Crystal, System, Functional, Remark, Result
α-cristobalite SiO2(101) with 4.9 single silanols per nm², "reaction O-Si(OEt)3* + H2O2 → O-Si(OEt)2(OOH)* + EtOH (co-reactant's ligand exchange; following O-H* + Si(OEt)4 → O-Si(OEt)3* + EtOH; the grafted Si is bonded to one O of the surface), 1.63 nm² cell", RPBE//r²SCAN+rVV10, not checked against measurements, "adsorption energy before reaction (negative if bound) -0.10 eV; reaction energy (from the separated reactants to the separated products) 0.09 eV; reaction energy (from the separated reactants to the separated products, at the best site found) -0.06 eV; reaction energy (from the separated reactants to the adsorbed products, before desorption) -0.10 eV; desorption energy of the gaseous product 0.19 eV"
"Ge(100)-(2×1), with one H on each dimer atom", "etch step (*Ge)2(*GeH)Ge(OCH3) + HF(g) → (*Ge)2GeF(OCH3) + *GeH2 (HF breaking the Ge-Ge dimer bond), 1.28 nm² cell", r²SCAN+rVV10, not checked against measurements, adsorption energy before reaction (negative if bound) -0.61 eV; reaction energy (from the separated reactants to the product) -0.59 eV